Calculated properties

With DFT (PBEsol), we obtain for NbRuPtTi [P4mm, No. 99] an incompressibility of 234 GPa.

Calculations on Hf2TiNbN4 [I-4m2, No. 119] with SevenNet-l3i5 (machine-learned potential) yield an incompressibility of 270 GPa.